Mg2Ag5In3 (space group C2/m, #12)
functional: DFT (r2SCAN)
number of electrons in occupied 4d states per Ag atom: 9.8
occupied Ag 4d band centre relative to E_F: -5.34 eV
number of electrons in occupied 5s states per In atom: 1.4
occupied In 5s band centre relative to E_F: -5.74 eV
number of electrons in occupied 5p states per In atom: 2.7
occupied In 5p band centre relative to E_F: -3.12 eV

Lu2GeI2 (space group R-3m, #166)
functional: r2SCAN+rVV10
number of electrons in occupied 5d states per Lu atom: 2.0
number of electrons in occupied 4f states per Lu atom: 14
band center ε_4f − E_VBM of occupied Lu states: -5.09 eV
number of electrons in occupied 4s states per Ge atom: 1.3
band center ε_4s − E_VBM of occupied Ge states: -8.02 eV
number of electrons in occupied 4p states per Ge atom: 3.4

Rb2Al2As2O7 (space group P-3m1, #164)
functional: DFT (r2SCAN)
number of electrons in occupied 4p states per As atom: 1.7
band center ε_4p − E_VBM of occupied As states: -3.35 eV
number of electrons in occupied 2p states per O atom: 5.1
band center ε_2p − E_VBM of occupied O states: -2.49 eV

LaCu2Ag (space group Cmcm, #63)
functional: DFT (r2SCAN)
number of electrons in occupied 4d states per Ag atom: 9.8
occupied Ag 4d band centre relative to E_F: -5.14 eV

InNb2F11 (space group Ibam, #72)
functional: DFT (r2SCAN)
number of electrons in occupied 2p states per F atom: 5.5
band center ε_2p − E_VBM of occupied F states: -4.56 eV

La4ZrZn5 (space group P4/mmm, #123)
functional: DFT (r2SCAN)
number of electrons in occupied 3d states per Zn atom: 9.9
occupied Zn 3d band centre relative to E_F: -7.23 eV

LuScO2 (space group R-3m, #166)
functional: DFT (r2SCAN)
number of electrons in occupied 2p states per O atom: 4.9
occupied O 2p band centre relative to E_F: -5.69 eV

Y2Fe5B4 (space group Fmmm, #69)
functional: DFT (r2SCAN)
number of electrons in occupied 4d states per Y atom: 2.1
occupied Y 4d band centre relative to E_F: -2.97 eV
number of electrons in occupied 3d states per Fe atom: 6.8
occupied Fe 3d band centre relative to E_F: -2.52 eV
number of electrons in occupied 2p states per B atom: 2.7
occupied B 2p band centre relative to E_F: -3.43 eV

TaCuZnGa (space group Pmmm)
functional: DFT (r2SCAN)
number of electrons in occupied 4s states per Ga atom: 1.2
occupied Ga 4s band centre relative to E_F: -7.11 eV
number of electrons in occupied 4p states per Ga atom: 2.7
occupied Ga 4p band centre relative to E_F: -3.66 eV

Ti3Ta4Nb4 (space group C2/m)
functional: DFT (r2SCAN)
number of electrons in occupied 3d states per Ti atom: 2.8
occupied Ti 3d band centre relative to E_F: -1.28 eV
number of electrons in occupied 5d states per Ta atom: 4.0
occupied Ta 5d band centre relative to E_F: -1.66 eV
number of electrons in occupied 4d states per Nb atom: 4.4
occupied Nb 4d band centre relative to E_F: -1.61 eV

Ta2AlC (space group R3m)
functional: DFT (r2SCAN)
number of electrons in occupied 5d states per Ta atom: 4.0
occupied Ta 5d band centre relative to E_F: -3.58 eV
number of electrons in occupied 3p states per Al atom: 2.2
occupied Al 3p band centre relative to E_F: -3.56 eV
number of electrons in occupied 2p states per C atom: 3.2
occupied C 2p band centre relative to E_F: -5.31 eV

UIrSi3 (space group I4mm, #107)
functional: DFT (r2SCAN)
number of electrons in occupied 3p states per Si atom: 2.6
occupied Si 3p band centre relative to E_F: -4.40 eV

FePdAu (space group Cmcm)
functional: DFT (r2SCAN)
number of electrons in occupied 3d states per Fe atom: 6.5
occupied Fe 3d band centre relative to E_F: -3.37 eV
number of electrons in occupied 4d states per Pd atom: 9.4
occupied Pd 4d band centre relative to E_F: -3.09 eV
number of electrons in occupied 5d states per Au atom: 9.7
occupied Au 5d band centre relative to E_F: -4.81 eV

Rb4ThMo4O16 (space group C2/c, #15)
functional: DFT (r2SCAN)
number of electrons in occupied 4d states per Mo atom: 3.4
band center ε_4d − E_VBM of occupied Mo states: -3.38 eV
number of electrons in occupied 2p states per O atom: 4.8
band center ε_2p − E_VBM of occupied O states: -1.71 eV

Cs2SiH4F2 (space group C2/m, #12)
functional: DFT (r2SCAN)
number of electrons in occupied 2p states per F atom: 5.7
band center ε_2p − E_VBM of occupied F states: -4.88 eV

Ag2CdGeS4 (space group Pna2_1, #33)
functional: DFT (r2SCAN)
number of electrons in occupied 4d states per Ag atom: 9.8
band center ε_4d − E_VBM of occupied Ag states: -2.82 eV
number of electrons in occupied 4d states per Cd atom: 10
band center ε_4d − E_VBM of occupied Cd states: -8.17 eV
number of electrons in occupied 4s states per Ge atom: 1.2
band center ε_4s − E_VBM of occupied Ge states: -10.43 eV